Simulation summary

formula & symmetry & system & theory & remark & surface energy [J/m²] \\
\hline
(10$\bar{1}$0) Sn$_2$TaTi$_3$ surface & P$\bar{3}$m1 & 12.1 Å thick & vdW-DF-C09 & doubtful: it includes the strain energy of another functional's geometry & 2.09 \\
InGaTe3 & Cc & (010) surface, 6.4 Å film & PET-OMat-S+D3(BJ) (machine-learned potential) & - & 0.38 \\
(001) W$_8$Nb$_2$Ta surface & C2/m & 6.9 Å thick & DFT-PBEsol & - & 3.76 \\
(10$\bar{1}$0) MgSrSe$_2$ surface & R$\bar{3}$m & 9.5 Å thick & DFT-PBEsol & doubtful: the cells may differ in a second way, such as a distortion that only some of them made, so their differences needn't come from the stated change & 0.77 \\
Sc5Sb4Te & I4/m & (001) surface, 11.6 Å film & DFT-PBEsol & - & 0.58 \\
KBiTe2 & R-3m & (10-10) surface, 6.5 Å film & PET-OMat-S (machine-learned potential) & - & 0.43 \\
(010) scandium orthoaluminate surface & P2$_1$/m & 6.5 Å thick & r2SCAN+rVV10 & - & 1.76 \\
InGaAl2O6 & C2/c & (001) surface, 10.4 Å film & DFT (LDA) & doubtful: it includes the strain energy of another functional's geometry & 1.49 \\
Mg3Sc4Cu & P4/mmm & (110) surface, 9.2 Å film & r2SCAN+D3(BJ) & doubtful: it includes the strain energy of another functional's geometry & 1.39 \\
(100) Ga$_2$In$_3$PSb$_4$ surface & Imm2 & 8.8 Å thick & PET-MAD-S 1.6 (machine-learned potential) & - & 0.45 \\
NbWMo2 & Immm & (100) surface, 9.5 Å film & PET-OMat-S (machine-learned potential) & - & 3.27 \\
(010) AuK$_5$Cl$_4$ surface & C2/m & 6.7 Å thick & hybrid DFT (HSE06) & - & 0.25 \\